| formula | space group | functional | remark | energy of mixing from Pb2TiSnO6 and Pb2HfSnO6 in the P4mm structure [meV/atom] |
|---|---|---|---|---|
| Pb4HfTiSn2O12 | I4mm | GGA-PBEsol | doubtful: the cell and its end members may not have kept one structure | -0.014 |